compound; symmetry; method; ΔE_hull [meV atom⁻¹]; cohesive energy E_c [eV atom⁻¹]; ρ_calc [g/cc]
monoclinic FeRuO4; P21/c; r2SCAN; 0.0; 5.05; 5.91